First-principles data

| crystal | symmetry | case | theory | result |
|---|---|---|---|---|
| Zn4O9As2 | P2_1/c, monoclinic | - | r²SCAN | theoretical energy band gap 2.48 eV |
| MgInAlO4 | Cmcm | (111) surface | r²SCAN | E_surf 1.46 J m-2 |